HSE06+D3(BJ) predicts that BiSbTe₃ in P2/m, monoclinic (remark: doubtful: it includes the strain energy of another functional's geometry) has an energy of mixing ΔE_mix (reference states: Sb₂Te₃ and Bi₂Te₃, both in space group R3̄m) of 2.422 meV/atom.